Formula	System	Method	Calculated E<sub>g</sub> at Γ (74-atom periodic sheet) [eV]
one H<sub>2</sub>O molecule on a free-standing h-BN monolayer with a four-atom, N-centred triangular pore, each of the 6 pore-edge atoms saturated by one H	at the equilibrium physisorption geometry	HSE06-D3(BJ) on r2SCAN+rVV10 geometries	5.32